Computed values

Compound; Space group; Case; Functional; Remark; Result
RuPdNi2B2; Fmm2; -0.8% biaxial strain in the (010) plane; DFT (r2SCAN); doubtful: the average over energy may be far from the value at the Fermi level itself, and can even change the other way; density of states within about 0.2 eV of the Fermi level 0.461 states/eV per atom
Ru-Pt-Al compound RuPt3Al4; P4/mmm, tetragonal; -; BLYP; -; density of states within about 0.2 eV of the Fermi level 0.276 states/eV per atom
Hf-Ru-Co compound Hf4Ru3Co; Pmmm, orthorhombic; with the lattice vectors of Hf4Fe3Co; DFT-PBEsol; -; density of states within about 0.2 eV of the Fermi level 0.541 states/eV per atom
Nb-Au compound NbAu; P4/mmm, tetragonal; -; HISS; -; "density of states within about 0.2 eV of the Fermi level 0.515 states/eV per atom; mean Fermi velocity 7.334 10⁵ m/s"